Formula & Symmetry & Functional & Result \\
\hline
MnSeO$_{5}$ & C2/c, no. 15 & PBE+U & largest spin moment on one atom 3.520 μB \\
Mg$_{3}$ZnTe$_{4}$ (magnesium zinc telluride) & P$\bar{4}$3m, no. 215 & DFT-PBE & lattice constant a 6.428 Å; density 4.055 g/cm³; mean distance to the nearest neighbour 2.744 Å; shortest distance from Mg to its first shell of neighbours 2.811 Å; longest distance from Mg to its first shell of neighbours 2.811 Å \\